When the gas-phase reaction AlCl2(OAc) → AlCl2 + OAc is calculated with ωB97M(2)//PBE0-D3(BJ) (remark: not checked against measurements), the bond strength as the dissociation enthalpy at T = 298 K is 576.5 kJ/mol. We ran PBE0-D3(BJ) on the gas-phase reaction LiMe → Li + Me (remark: not checked against measurements) and found that its bond strength as the dissociation enthalpy at T = 298 K is 183.8 kJ/mol and its reaction entropy at a temperature of 298 K and a pressure of 1 bar is 107 J/(mol K). We ran ωB97M-V//PBE0-D3(BJ) on the gas-phase reaction ZnMe(NMe2) → Zn(NMe2) + Me (remark: this method missed its lab check) and found that its bond strength as the dissociation enthalpy at T = 298 K is 320.5 kJ/mol, its Gibbs free energy change of the reaction at 298 K and 1 bar is 276 kJ/mol, its Gibbs free energy change of the reaction at 500 K and 1 bar is 243 kJ/mol and its Gibbs free energy change of the reaction at 700 K and 1 bar is 210 kJ/mol. We ran PBE0-D3(BJ) on the gas-phase reaction AlBr3(OMe2) → AlBr3 + Me2O (remark: this method missed its lab check) and found that its bond strength as the dissociation enthalpy at T = 298 K is 125.3 kJ/mol and its reaction entropy at a temperature of 298 K and a pressure of 1 bar is 155 J/(mol K). We ran ωB97M-V//PBE0-D3(BJ) on the gas-phase reaction Sn(iPr)Cl3 → SnCl3 + iPr and found that its bond strength as the dissociation enthalpy at T = 298 K is 261.0 kJ/mol, its Gibbs free energy change of the reaction at 298 K and 1 bar is 204 kJ/mol, its Gibbs free energy change of the reaction at 500 K and 1 bar is 164 kJ/mol and its Gibbs free energy change of the reaction at 700 K and 1 bar is 125 kJ/mol. When the gas-phase reaction In(acac) → In + acac (acac: acetylacetonato) is calculated with ωB97M-V//PBE0-D3(BJ) (remark: not checked against measurements; spin-orbit coupling is treated only roughly), the bond strength as the dissociation enthalpy at T = 298 K is 372.4 kJ/mol, the Gibbs free energy change of the reaction at 298 K and 1 bar is 330 kJ/mol, the Gibbs free energy change of the reaction at 500 K and 1 bar is 301 kJ/mol and the Gibbs free energy change of the reaction at 700 K and 1 bar is 273 kJ/mol. We ran ωB97M-V//PBE0-D3(BJ) on the gas-phase reaction SiH3 → SiH2 + H and found that its bond strength as the dissociation enthalpy at T = 298 K is 280.2 kJ/mol, its Gibbs free energy change of the reaction at 298 K and 1 bar is 249 kJ/mol, its Gibbs free energy change of the reaction at 500 K and 1 bar is 227 kJ/mol and its Gibbs free energy change of the reaction at 700 K and 1 bar is 204 kJ/mol. We ran PBE0-D3(BJ) on the gas-phase reaction W(PF3)4 → W(PF3)3 + PF3 (remark: this method missed its lab check) and found that its bond strength as the dissociation enthalpy at T = 298 K is 182.3 kJ/mol and its reaction entropy at a temperature of 298 K and a pressure of 1 bar is 170 J/(mol K).